DFT results

Task: estimate the r2SCAN+rVV10 result for the band of the O-H stretch of weakly hydrogen-bonded OH bonded to Hf and Si (one mode per cell) at the reacting site after the step O-HfCl3* + iPrOH → O-HfCl2(OiPr)* + HCl (earlier: HfCl4 binds at O-H and loses Cl as HCl) on α-cristobalite SiO2(101) with 4.9 single silanols per nm² (1.6 nm² cell) (remark: not checked against measurements; the product may have lower forms).
Answer: absolute IR intensity A per cell (E-field perpendicular to the surface) 0.2 km/mol